Within Boltzmann equation in r²SCAN, ZnIn2GeN4 in Pmn21 (temperature: 300) is found to have a directionally averaged lattice thermal conductivity κ$_{L}$ at 300 K from the r2SCAN phonon BTE of 33.60 W/m·K, a κ$_{lat}$ along the lowest-conductivity axis (T = 300 K, BTE, r²SCAN) of 31.81 W/m·K, an anisotropy factor κ$_{lat}$(max)/κ$_{lat}$(min) at T = 300 K from the BTE with the r2SCAN meta-GGA of 1.16, an average frequency-normalised phonon linewidth at 300 K (Boltzmann transport, r2SCAN) of 0.71 % and a Wigner coherence term as a fraction of the total lattice thermal conductivity at 300 K (r2SCAN, Boltzmann transport) of 0.40 %.
lime (CaO) (temperature: 300) was studied in Boltzmann equation in r²SCAN, where its directionally averaged lattice thermal conductivity κ$_{L}$ at 300 K from the r2SCAN phonon BTE equals 28.29 W/m·K, its κ$_{lat}$ along the lowest-conductivity axis (T = 300 K, BTE, r²SCAN) equals 28.29 W/m·K, its anisotropy factor κ$_{lat}$(max)/κ$_{lat}$(min) at T = 300 K from the BTE with the r2SCAN meta-GGA equals 1.00, its average frequency-normalised phonon linewidth at 300 K (Boltzmann transport, r2SCAN) equals 1.50 % and its Wigner coherence term as a fraction of the total lattice thermal conductivity at 300 K (r2SCAN, Boltzmann transport) equals 0.53 %. Experimentally, it has a thermal conductivity of 14 W/(m K) (ceramic, pore-free).
Within Boltzmann equation in r²SCAN+rVV10, AgMg$_{2}$GaTe$_{4}$ in Pmn2$_{1}$, orthorhombic (temperature: 300) is found to have a directionally averaged lattice thermal conductivity κ$_{L}$ at 300 K from the r2SCAN phonon BTE of 1.99 W/m·K, a lowest directional κ$_{L}$ at 300 K (r2SCAN+vdW) of 1.84 W/m·K, a r2SCAN+rVV10 anisotropy ratio (max/min) of the lattice thermal conductivity at 300 K of 1.18, a mean relative phonon linewidth at 300 K (dispersion-corrected r2SCAN) of 1.7 % and a Wigner coherence term as a fraction of the total lattice thermal conductivity at 300 K (r2SCAN, Boltzmann transport) of 4.22 %.
Within Boltzmann equation in r²SCAN+rVV10, CdGaSbTe in R3m, rhombohedral (temperature: 300) is found to have a directionally averaged lattice thermal conductivity κ$_{L}$ at 300 K from the r2SCAN phonon BTE of 7.00 W/m·K, a κ$_{lat}$ along the lowest-conductivity axis (T = 300 K, BTE, r²SCAN) of 6.07 W/m·K, an anisotropy factor κ$_{lat}$(max)/κ$_{lat}$(min) at T = 300 K from the BTE with the r2SCAN meta-GGA of 1.23 and a mean relative phonon linewidth at 300 K (dispersion-corrected r2SCAN) of 1.3 %.
Sc2GeTe4 in C2/m (temperature: 300, grain: 50) was studied in Boltzmann equation in r²SCAN, where its directionally averaged lattice thermal conductivity κ$_{L}$ at 300 K from the r2SCAN phonon BTE equals 0.95 W/m·K, its κ$_{lat}$ along the lowest-conductivity axis (T = 300 K, BTE, r²SCAN) equals 0.68 W/m·K, its anisotropy factor κ$_{lat}$(max)/κ$_{lat}$(min) at T = 300 K from the BTE with the r2SCAN meta-GGA equals 1.89, its average frequency-normalised phonon linewidth at 300 K (Boltzmann transport, r2SCAN) equals 7.54 %, its Wigner coherence term as a fraction of the total lattice thermal conductivity at 300 K (r2SCAN, Boltzmann transport) equals 21.54 % and its isotropically averaged lattice contribution to the thermal conductivity for a crystallite size of 50 nm at 300 K (DFT, r2SCAN) equals 0.8 W/m·K.
CuGa3As2Te2 in C2 (temperature: 300) was studied in Boltzmann equation in r²SCAN, where its directionally averaged lattice thermal conductivity κ$_{L}$ at 300 K from the r2SCAN phonon BTE equals 11.74 W/m·K, its κ$_{lat}$ along the lowest-conductivity axis (T = 300 K, BTE, r²SCAN) equals 11.16 W/m·K, its anisotropy factor κ$_{lat}$(max)/κ$_{lat}$(min) at T = 300 K from the BTE with the r2SCAN meta-GGA equals 1.11, its average frequency-normalised phonon linewidth at 300 K (Boltzmann transport, r2SCAN) equals 0.93 % and its Wigner coherence term as a fraction of the total lattice thermal conductivity at 300 K (r2SCAN, Boltzmann transport) equals 0.67 %.
AgMg2InS4 in Pmn21 (temperature: 300) was studied in Boltzmann equation in r²SCAN, where its directionally averaged lattice thermal conductivity κ$_{L}$ at 300 K from the r2SCAN phonon BTE equals 2.46 W/m·K, its κ$_{lat}$ along the lowest-conductivity axis (T = 300 K, BTE, r²SCAN) equals 2.04 W/m·K, its anisotropy factor κ$_{lat}$(max)/κ$_{lat}$(min) at T = 300 K from the BTE with the r2SCAN meta-GGA equals 1.41, its average frequency-normalised phonon linewidth at 300 K (Boltzmann transport, r2SCAN) equals 2.28 % and its Wigner coherence term as a fraction of the total lattice thermal conductivity at 300 K (r2SCAN, Boltzmann transport) equals 5.90 %.
Within Boltzmann equation in r²SCAN+rVV10, Si$_{2}$Se in P2$_{1}$2$_{1}$2, orthorhombic (temperature: 300) is found to have a directionally averaged lattice thermal conductivity κ$_{L}$ at 300 K from the r2SCAN phonon BTE of 12.09 W/m·K, a lowest directional κ$_{L}$ at 300 K (r2SCAN+vdW) of 2.21 W/m·K, an anisotropy factor κ$_{lat}$(max)/κ$_{lat}$(min) at T = 300 K from the BTE with the r2SCAN meta-GGA of 9.84, a mean relative phonon linewidth at 300 K (dispersion-corrected r2SCAN) of 0.8 % and a Wigner coherence term as a fraction of the total lattice thermal conductivity at 300 K (r2SCAN, Boltzmann transport) of 0.51 %.
Within Boltzmann equation in r²SCAN, Ca2CoTaO6 in P21/m (temperature: 300) is found to have a directionally averaged lattice thermal conductivity κ$_{L}$ at 300 K from the r2SCAN phonon BTE of 7.20 W/m·K, a κ$_{lat}$ along the lowest-conductivity axis (T = 300 K, BTE, r²SCAN) of 6.67 W/m·K, an anisotropy factor κ$_{lat}$(max)/κ$_{lat}$(min) at T = 300 K from the BTE with the r2SCAN meta-GGA of 1.14, an average frequency-normalised phonon linewidth at 300 K (Boltzmann transport, r2SCAN) of 1.79 % and a Wigner coherence term as a fraction of the total lattice thermal conductivity at 300 K (r2SCAN, Boltzmann transport) of 7.09 %.
MgCd$_{2}$Te$_{3}$ in Imm2, orthorhombic (temperature: 300) was studied in Boltzmann equation in r²SCAN+rVV10, where its directionally averaged lattice thermal conductivity κ$_{L}$ at 300 K from the r2SCAN phonon BTE equals 4.32 W/m·K, its κ$_{lat}$ along the lowest-conductivity axis (T = 300 K, BTE, r²SCAN) equals 4.03 W/m·K, its anisotropy factor κ$_{lat}$(max)/κ$_{lat}$(min) at T = 300 K from the BTE with the r2SCAN meta-GGA equals 1.14, its average frequency-normalised phonon linewidth at 300 K (Boltzmann transport, r2SCAN) equals 1.77 % and its Wigner coherence term as a fraction of the total lattice thermal conductivity at 300 K (r2SCAN, Boltzmann transport) equals 1.55 %.
Within Boltzmann equation in r²SCAN+rVV10, CuHg$_{2}$AlTe$_{4}$ in I-4, tetragonal (temperature: 300) is found to have a directionally averaged lattice thermal conductivity κ$_{L}$ at 300 K from the r2SCAN phonon BTE of 1.16 W/m·K, a κ$_{lat}$ along the lowest-conductivity axis (T = 300 K, BTE, r²SCAN) of 1.15 W/m·K, an anisotropy factor κ$_{lat}$(max)/κ$_{lat}$(min) at T = 300 K from the BTE with the r2SCAN meta-GGA of 1.03, an average frequency-normalised phonon linewidth at 300 K (Boltzmann transport, r2SCAN) of 4.16 % and a Wigner coherence term as a fraction of the total lattice thermal conductivity at 300 K (r2SCAN, Boltzmann transport) of 5.92 %.
GaAlP2 in P-4m2 (temperature: 300, grain: 2) was studied in Boltzmann equation in r²SCAN, where its directionally averaged lattice thermal conductivity κ$_{L}$ at 300 K from the r2SCAN phonon BTE equals 52.64 W/m·K, its κ$_{lat}$ along the lowest-conductivity axis (T = 300 K, BTE, r²SCAN) equals 43.33 W/m·K, its anisotropy factor κ$_{lat}$(max)/κ$_{lat}$(min) at T = 300 K from the BTE with the r2SCAN meta-GGA equals 1.32, its average frequency-normalised phonon linewidth at 300 K (Boltzmann transport, r2SCAN) equals 0.44 %, its Wigner coherence term as a fraction of the total lattice thermal conductivity at 300 K (r2SCAN, Boltzmann transport) equals 0.10 % and its isotropically averaged lattice contribution to the thermal conductivity at 300 K for a crystallite size of 2 nm (Boltzmann equation, r2SCAN functional) equals 1.39 W/m·K.
Ca$_{2}$SnO$_{4}$ in Pbam, orthorhombic (temperature: 300, grain: 20) was studied in Boltzmann equation in r²SCAN, where its directionally averaged lattice thermal conductivity κ$_{L}$ at 300 K from the r2SCAN phonon BTE equals 11.45 W/m·K, its κ$_{lat}$ along the lowest-conductivity axis (T = 300 K, BTE, r²SCAN) equals 8.64 W/m·K, its anisotropy factor κ$_{lat}$(max)/κ$_{lat}$(min) at T = 300 K from the BTE with the r2SCAN meta-GGA equals 1.97, its average frequency-normalised phonon linewidth at 300 K (Boltzmann transport, r2SCAN) equals 1.42 %, its Wigner coherence term as a fraction of the total lattice thermal conductivity at 300 K (r2SCAN, Boltzmann transport) equals 3.25 % and its isotropically averaged lattice contribution to the thermal conductivity for a crystallite size of 20 nm at 300 K (DFT, r2SCAN) equals 4.85 W/m·K.
GdMgScO$_{4}$ in Pnma, orthorhombic (temperature: 300) was studied in Boltzmann equation in r²SCAN (remark: without scattering by spins), where its directionally averaged lattice thermal conductivity κ$_{L}$ at 300 K from the r2SCAN phonon BTE equals 4.91 W/m·K, its minimum over directions of the r2SCAN lattice thermal conductivity (LTC) at 300 K equals 3.50 W/m·K and its anisotropy factor κ$_{lat}$(max)/κ$_{lat}$(min) at T = 300 K from the BTE with the r2SCAN meta-GGA equals 2.15.
Tb$_{2}$CTe in R-3m, rhombohedral (temperature: 300) was studied in Boltzmann equation in r²SCAN (remark: without scattering by electrons; metallic, and in good metals electrons carry most of the heat; the lattice part leaves out scattering by electrons, so may be too high), where its directionally averaged lattice thermal conductivity κ$_{L}$ at 300 K from the r2SCAN phonon BTE equals 5.63 W/m·K, its minimum over directions of the r2SCAN lattice thermal conductivity (LTC) at 300 K equals 5.50 W/m·K and its anisotropy factor κ$_{lat}$(max)/κ$_{lat}$(min) at T = 300 K from the BTE with the r2SCAN meta-GGA equals 1.05.
CuZn$_{2}$AlTe$_{4}$ in I-4, tetragonal (temperature: 300) was studied in Boltzmann equation in r²SCAN+rVV10, where its directionally averaged lattice thermal conductivity κ$_{L}$ at 300 K from the r2SCAN phonon BTE equals 12.55 W/m·K, its κ$_{lat}$ along the lowest-conductivity axis (T = 300 K, BTE, r²SCAN) equals 12.28 W/m·K, its anisotropy factor κ$_{lat}$(max)/κ$_{lat}$(min) at T = 300 K from the BTE with the r2SCAN meta-GGA equals 1.03 and its mean relative phonon linewidth at 300 K (dispersion-corrected r2SCAN) equals 0.9 %.
Within Boltzmann equation in r²SCAN, AgZnGaTe$_{3}$ in C222$_{1}$, orthorhombic (temperature: 300) is found to have a directionally averaged lattice thermal conductivity κ$_{L}$ at 300 K from the r2SCAN phonon BTE of 2.83 W/m·K, a κ$_{lat}$ along the lowest-conductivity axis (T = 300 K, BTE, r²SCAN) of 2.42 W/m·K, an anisotropy factor κ$_{lat}$(max)/κ$_{lat}$(min) at T = 300 K from the BTE with the r2SCAN meta-GGA of 1.28, a mean relative phonon linewidth at 300 K (r2SCAN) of 2.0 % and a r2SCAN coherence fraction κ$_{C}$/(κ$_{P}$ + κ$_{C}$) at 300 K of 3.90 %.
Within Boltzmann equation in r²SCAN, Mg$_{2}$GaSbO$_{6}$ in R3, rhombohedral (temperature: 300) is found to have a directionally averaged lattice thermal conductivity κ$_{L}$ at 300 K from the r2SCAN phonon BTE of 10.97 W/m·K, a minimum over directions of the r2SCAN lattice thermal conductivity (LTC) at 300 K of 10.31 W/m·K, an anisotropy factor κ$_{lat}$(max)/κ$_{lat}$(min) at T = 300 K from the BTE with the r2SCAN meta-GGA of 1.10, an average frequency-normalised phonon linewidth at 300 K (Boltzmann transport, r2SCAN) of 1.41 % and a Wigner coherence term as a fraction of the total lattice thermal conductivity at 300 K (r2SCAN, Boltzmann transport) of 2.93 %.
Within Boltzmann equation in r²SCAN+D4, La$_{4}$Rh$_{2}$Br$_{3}$ in R-3m, rhombohedral (temperature: 300) (remark: without scattering by electrons; metallic, and in good metals electrons carry most of the heat; the lattice part leaves out scattering by electrons, so may be too high) is found to have a directionally averaged lattice thermal conductivity κ$_{L}$ at 300 K from the r2SCAN phonon BTE of 1.65 W/m·K.
Within Boltzmann equation in r²SCAN, CaY$_{2}$O$_{4}$ in Pnma, orthorhombic (temperature: 300) is found to have a directionally averaged lattice thermal conductivity κ$_{L}$ at 300 K from the r2SCAN phonon BTE of 3.10 W/m·K, a κ$_{lat}$ along the lowest-conductivity axis (T = 300 K, BTE, r²SCAN) of 2.18 W/m·K, an anisotropy factor κ$_{lat}$(max)/κ$_{lat}$(min) at T = 300 K from the BTE with the r2SCAN meta-GGA of 2.15, a mean relative phonon linewidth at 300 K (r2SCAN) of 3.7 % and a Wigner coherence term as a fraction of the total lattice thermal conductivity at 300 K (r2SCAN, Boltzmann transport) of 19.25 %.
spinel CuIn$_{5}$S$_{8}$ (temperature: 300) was studied in Boltzmann equation in r²SCAN+rVV10, where its directionally averaged lattice thermal conductivity κ$_{L}$ at 300 K from the r2SCAN phonon BTE equals 4.26 W/m·K, its κ$_{lat}$ along the lowest-conductivity axis (T = 300 K, BTE, r²SCAN) equals 4.26 W/m·K, its anisotropy factor κ$_{lat}$(max)/κ$_{lat}$(min) at T = 300 K from the BTE with the r2SCAN meta-GGA equals 1.00 and its mean relative phonon linewidth at 300 K (dispersion-corrected r2SCAN) equals 2.4 %.
Cu$_{2}$TcBr$_{6}$ in P2$_{1}$/c, monoclinic (temperature: 300) was studied in Boltzmann equation in r²SCAN (remark: without scattering by spins), where its directionally averaged lattice thermal conductivity κ$_{L}$ at 300 K from the r2SCAN phonon BTE equals 1.01 W/m·K, its κ$_{lat}$ along the lowest-conductivity axis (T = 300 K, BTE, r²SCAN) equals 0.85 W/m·K and its anisotropy factor κ$_{lat}$(max)/κ$_{lat}$(min) at T = 300 K from the BTE with the r2SCAN meta-GGA equals 1.42.
Within Boltzmann equation in r²SCAN+rVV10, ordered Ga$_{0.5}$Al$_{0.5}$Sb in I-42d, tetragonal (temperature: 300) is found to have a directionally averaged lattice thermal conductivity κ$_{L}$ at 300 K from the r2SCAN phonon BTE of 41.79 W/m·K, a lowest directional κ$_{L}$ at 300 K (r2SCAN+vdW) of 39.77 W/m·K, a r2SCAN+rVV10 anisotropy ratio (max/min) of the lattice thermal conductivity at 300 K of 1.08, a mean relative phonon linewidth at 300 K (dispersion-corrected r2SCAN) of 0.4 % and a Wigner coherence term as a fraction of the total lattice thermal conductivity at 300 K (r2SCAN, Boltzmann transport) of 0.37 %.
Ge$_{2}$Te$_{3}$ in P-31m, trigonal was studied in Boltzmann equation in r²SCAN+D4 (remark: without scattering by electrons), where its directionally averaged lattice thermal conductivity κ$_{L}$ at 300 K from the r2SCAN phonon BTE equals 1.83 W/m·K, its κ$_{lat}$ along the lowest-conductivity axis (T = 300 K, BTE, r²SCAN) equals 0.83 W/m·K and its r2SCAN+rVV10 anisotropy ratio (max/min) of the lattice thermal conductivity at 300 K equals 2.81.
CaGaO(BO3) in Ccc2 (temperature: 300, grain: 20) was studied in Boltzmann equation in r²SCAN, where its directionally averaged lattice thermal conductivity κ$_{L}$ at 300 K from the r2SCAN phonon BTE equals 3.44 W/m·K, its κ$_{lat}$ along the lowest-conductivity axis (T = 300 K, BTE, r²SCAN) equals 2.95 W/m·K, its anisotropy factor κ$_{lat}$(max)/κ$_{lat}$(min) at T = 300 K from the BTE with the r2SCAN meta-GGA equals 1.38, its average frequency-normalised phonon linewidth at 300 K (Boltzmann transport, r2SCAN) equals 2.52 %, its Wigner coherence term as a fraction of the total lattice thermal conductivity at 300 K (r2SCAN, Boltzmann transport) equals 13.80 % and its isotropically averaged lattice contribution to the thermal conductivity at 300 K for a crystallite size of 20 nm (Boltzmann equation, r2SCAN functional) equals 1.65 W/m·K.
Within Boltzmann equation in r²SCAN+rVV10, GeTe$_{2}$ in P2$_{1}$/c, monoclinic (temperature: 300) is found to have a directionally averaged lattice thermal conductivity κ$_{L}$ at 300 K from the r2SCAN phonon BTE of 0.56 W/m·K, a κ$_{lat}$ along the lowest-conductivity axis (T = 300 K, BTE, r²SCAN) of 0.33 W/m·K, an anisotropy factor κ$_{lat}$(max)/κ$_{lat}$(min) at T = 300 K from the BTE with the r2SCAN meta-GGA of 2.66, an average frequency-normalised phonon linewidth at 300 K (Boltzmann transport, r2SCAN) of 2.94 % and a Wigner coherence term as a fraction of the total lattice thermal conductivity at 300 K (r2SCAN, Boltzmann transport) of 15.57 %.
Within Boltzmann equation in r²SCAN, chalcopyrite MgGeAs$_{2}$ is found to have a directionally averaged lattice thermal conductivity κ$_{L}$ at 300 K from the r2SCAN phonon BTE of 15.85 W/m·K, a κ$_{lat}$ along the lowest-conductivity axis (T = 300 K, BTE, r²SCAN) of 15.24 W/m·K, an anisotropy factor κ$_{lat}$(max)/κ$_{lat}$(min) at T = 300 K from the BTE with the r2SCAN meta-GGA of 1.12, an average frequency-normalised phonon linewidth at 300 K (Boltzmann transport, r2SCAN) of 0.60 % and a Wigner coherence term as a fraction of the total lattice thermal conductivity at 300 K (r2SCAN, Boltzmann transport) of 0.97 %.
Within Boltzmann equation in r²SCAN, cubic perovskite RbZnF$_{3}$ (temperature: 300) is found to have a directionally averaged lattice thermal conductivity κ$_{L}$ at 300 K from the r2SCAN phonon BTE of 3.63 W/m·K, a κ$_{lat}$ along the lowest-conductivity axis (T = 300 K, BTE, r²SCAN) of 3.63 W/m·K, an anisotropy factor κ$_{lat}$(max)/κ$_{lat}$(min) at T = 300 K from the BTE with the r2SCAN meta-GGA of 1.00, a mean relative phonon linewidth at 300 K (r2SCAN) of 4.2 % and a r2SCAN coherence fraction κ$_{C}$/(κ$_{P}$ + κ$_{C}$) at 300 K of 8.10 %.
SrZn$_{2}$O$_{3}$ in Cmc2$_{1}$, orthorhombic (temperature: 300, grain: 20) was studied in Boltzmann equation in r²SCAN, where its directionally averaged lattice thermal conductivity κ$_{L}$ at 300 K from the r2SCAN phonon BTE equals 4.45 W/m·K, its κ$_{lat}$ along the lowest-conductivity axis (T = 300 K, BTE, r²SCAN) equals 3.46 W/m·K, its anisotropy factor κ$_{lat}$(max)/κ$_{lat}$(min) at T = 300 K from the BTE with the r2SCAN meta-GGA equals 1.53, its average frequency-normalised phonon linewidth at 300 K (Boltzmann transport, r2SCAN) equals 2.37 %, its Wigner coherence term as a fraction of the total lattice thermal conductivity at 300 K (r2SCAN, Boltzmann transport) equals 5.71 % and its isotropically averaged lattice contribution to the thermal conductivity for a crystallite size of 20 nm at 300 K (DFT, r2SCAN) equals 2.36 W/m·K.
AlGeTe$_{3}$ in R-3, rhombohedral (temperature: 300) was studied in Boltzmann equation in r²SCAN+D4, where its directionally averaged lattice thermal conductivity κ$_{L}$ at 300 K from the r2SCAN phonon BTE equals 3.85 W/m·K, its lowest directional κ$_{L}$ at 300 K (r2SCAN+vdW) equals 1.05 W/m·K, its anisotropy factor κ$_{lat}$(max)/κ$_{lat}$(min) at T = 300 K from the BTE with the r2SCAN meta-GGA equals 4.99, its mean relative phonon linewidth at 300 K (dispersion-corrected r2SCAN) equals 2.3 % and its Wigner coherence term as a fraction of the total lattice thermal conductivity at 300 K (r2SCAN, Boltzmann transport) equals 3.10 %.
chalcopyrite CuGaTe$_{2}$ (temperature: 300) was studied in Boltzmann equation in r²SCAN, where its directionally averaged lattice thermal conductivity κ$_{L}$ at 300 K from the r2SCAN phonon BTE equals 11.77 W/m·K, its minimum over directions of the r2SCAN lattice thermal conductivity (LTC) at 300 K equals 11.8 W/m·K, its anisotropy factor κ$_{lat}$(max)/κ$_{lat}$(min) at T = 300 K from the BTE with the r2SCAN meta-GGA equals 1.00, its average frequency-normalised phonon linewidth at 300 K (Boltzmann transport, r2SCAN) equals 1.00 % and its Wigner coherence term as a fraction of the total lattice thermal conductivity at 300 K (r2SCAN, Boltzmann transport) equals 1.00 %. Experimentally, it has a thermal conductivity of 0.064 W/(cm K) (chalcopyrite).
GeSiTe$_{3}$ in P2$_{1}$/c, monoclinic (temperature: 300) was studied in Boltzmann equation in r²SCAN+D4, where its directionally averaged lattice thermal conductivity κ$_{L}$ at 300 K from the r2SCAN phonon BTE equals 0.61 W/m·K, its lowest directional κ$_{L}$ at 300 K (r2SCAN+vdW) equals 0.379 W/m·K, its anisotropy factor κ$_{lat}$(max)/κ$_{lat}$(min) at T = 300 K from the BTE with the r2SCAN meta-GGA equals 2.72, its mean relative phonon linewidth at 300 K (dispersion-corrected r2SCAN) equals 2.6 % and its Wigner coherence term as a fraction of the total lattice thermal conductivity at 300 K (r2SCAN, Boltzmann transport) equals 14.34 %.